First-principles data

| crystal | space group | system | method | remark | result |
|---|---|---|---|---|---|
| α-aluminum oxide | - | point defect Ni_Al, net spin 2 μB at charge -1 and 1 μB at charge -2 | DD-r2SCAN | such values missed their lab check | vertical photoionization energy (electron release from charge -2) 3.10 eV; vertical emission energy if radiative (hole capture at charge -2) 7.04 eV; vertical photoionization energy (hole release from charge -1) 10.12 eV |
| monoclinic HfO2 | P21/c | Lu on Hf's site next to Lu on Hf's site, net spin 1 μB at charge +1 and 0 μB at charge 0 | DFT (r2SCAN) | one charge would lose its carrier to a band; the host also self-traps holes; such energies were too low in their lab check | vertical photoionization energy (hole release from charge +1) 0.75 eV |
| bixbyite In2O3 | Ia-3 | Te on O's site, net spin 0 μB at charge +6 and 1 μB at charge +5, in a metastable form at charge +6 | DD-r2SCAN | it has rearranged away from the named sites; a lower state was found; one charge is never the lowest (negative U); an unsure charge correction; such values missed their lab check | vertical photoionization energy (electron release from charge +5) 3.45 eV |
| monoclinic zirconium dioxide | - | point defect Zn_Zr, net spin 2 μB at charge +2 and 1 μB at charge +1 | DD-r2SCAN | the same atoms are lower as another defect; one charge is never the lowest (negative U); the host also self-traps holes; such values missed their lab check | vertical photoionization energy (hole release from charge +2) 2.53 eV |
| beta-silicon nitride | - | Al_Si–C_Si pair, net spin 0 μB at charge -1 and 1 μB at charge -2 | DD-r2SCAN | the pair isn't bound at some charges; such values missed their lab check | vertical photoionization energy (electron release from charge -2) 3.29 eV; vertical emission energy if radiative (hole capture at charge -2) 3.66 eV |
| rutile TiO2 | P42/mnm | Hg on Ti's site, net spin 0 μB at charge 0 and 1 μB at charge -1, in a metastable form at charge 0 | DD-r2SCAN | one charge is never the lowest (negative U); depends on the cell's size; the host also self-traps holes; such values missed their lab check | vertical photoionization energy (hole release from charge 0) 1.82 eV |
| HfZrO4 | Pc | S on O's site, on the O site with 2 Hf + 1 Zr neighbours at a mean 2.11 Å, net spin 0 μB at charge +2 and 1 μB at charge +1, in a metastable form at charge +1 | DD-r2SCAN | a lower electronic state was found; one charge is never the lowest (negative U); the host also self-traps holes; such values missed their lab check | vertical photoionization energy (hole release from charge +2) 5.60 eV |